compound, space group, system, functional, remark, result
anatase TiO2, I41/amd, "Bi on Ti's site, charge 0, spin 1/2, about D2d symmetry, nucleus: O with 2 Ti at 1.89 to 1.96 Å and 1 Bi at 2.11 Å, 2.11 Å from the atom with the most spin, mean of 4 alike", DD-PBE0 on HSE06 geometries, this charge is never the stable one, isotropic ¹⁷O hyperfine coupling a -55.8 MHz; axial ¹⁷O hyperfine coupling b (A∥ = a + 2b) -12.8 MHz; quadrupole coupling eQVzz/h of ¹⁷O -3.47 MHz; net spin on the atom (in its Voronoi cell) 0.079 electrons
cubic CeO2, -, boron interstitial, r²SCAN with HSE06 band edges + a polaron self-interaction correction, r2SCAN misplaces the host's 4f levels; a lower state may be missing; the host's gap may be too narrow, transition level above valence band (+3/+2) 2.91 eV; transition level below conduction band (+3/+2) 0.72 eV
bare Pt(111), -, "surface Pt atom (bonded to 9 Pt, and to C of the adsorbate; 0.1 Å above the adsorbate-free surface's top heavy atom) beside intact adsorbed hexafluoroacetylacetone (enol), coverage 0.94 per nm²", r²SCAN on r²SCAN+rVV10 geometries, -, "Bader charge of Pt (ground state) 0.04 e; Bader charge of Pt (with the core hole, counting its charge) 0.08 e"
m-ZrO2, -, "tantalum on the zirconium site neighboring an oxygen-site vacancy, charge 0, spin 1/2, on the O site with 4 Zr at a mean 2.21 Å, about C1 symmetry, nucleus: Zr with 7 O at 2.04 to 2.27 Å, 3.58 Å from the atom with the most spin", DD-PBE0 on HSE06 geometries, hardly checked against measurements for such a metal; the isotropic part is numerically unsure by about 3 MHz; the isotropic part lacks core polarization, isotropic ⁹¹Zr hyperfine coupling a -5.42 MHz